Computed values

Ti₄HgCdN₂ [P6̄m2] by DFT-r2SCAN -> principal EFG component V_zz at the Hg site -50.1 ×10²¹ V/m², asymmetry parameter of the electric field gradient at Hg 0.00, Hg quadrupolar coupling magnitude 469 MHz, highest ν_NQR(Hg) 234 MHz
La₈Ni₂C [C2/m] by DFT-r2SCAN -> principal EFG component V_zz at the Ni site 5.48 ×10²¹ V/m², asymmetry parameter of the electric field gradient at Ni 0.93, Ni quadrupolar coupling magnitude 21.5 MHz, highest ν_NQR(Ni) 12.2 MHz, principal EFG component V_zz at the C site 0.17 ×10²¹ V/m², asymmetry parameter of the electric field gradient at C 0.54
Sr₂HgP₂ [Cmc2₁] by r2SCAN+rVV10 -> principal EFG component V_zz at the Hg site 17.2 ×10²¹ V/m², asymmetry parameter of the electric field gradient at Hg 0.75, Hg quadrupolar coupling magnitude 161 MHz, highest ν_NQR(Hg) 87.4 MHz
LaScAu [P4/nmm] by DFT-r2SCAN -> principal EFG component V_zz at the Au site 11.9 ×10²¹ V/m², asymmetry parameter of the electric field gradient at Au 0.00, Au quadrupolar coupling magnitude 157 MHz, highest ν_NQR(Au) 78.7 MHz
Hf₂TiPt [P4/mmm] by DFT-r2SCAN -> principal EFG component V_zz at the Hf site 3.10 ×10²¹ V/m², Hf quadrupolar coupling magnitude 253 MHz, highest ν_NQR(Hf) 54.2 MHz
Rh5Pt6Cu [Immm] by DFT-r2SCAN -> principal EFG component V_zz at the Cu site 0.33 ×10²¹ V/m²
YSc2Au [Immm] by DFT-r2SCAN -> principal EFG component V_zz at the Au site -11.7 ×10²¹ V/m², asymmetry parameter of the electric field gradient at Au 0.77, Au quadrupolar coupling magnitude 155 MHz, highest ν_NQR(Au) 84.6 MHz
Os3AlSi2 [P4/mmm] by DFT-r2SCAN -> principal EFG component V_zz at the Si site -0.20 ×10²¹ V/m²